Calculated properties

At the r²SCAN level, Y2Cu2O2SeS (Imma) shows a volume per atom of 16 Å3/atom.
At the HSE06 level, a freestanding sheet of ZrP2O6F2 shows an electron affinity of 3.1 eV.
According to r2SCAN+rVV10, BiFeAl2O6 (R3) (remark: not the ground state) has a largest local spin magnetic moment μ_spin of 4.030 Bohr magnetons.
According to HSE06, Mg2Ag4SnGeSe8 (C2) has a photon energy at which the absorption coefficient reaches 10 μm⁻¹ of 2.415 eV, a R at 589 nm of 24.27 %, a refractive index at 589 nm of 2.911, a 589 nm extinction coefficient of 0.283, a refractive index at 193 nm of 2.470 and a 193 nm extinction coefficient of 1.341.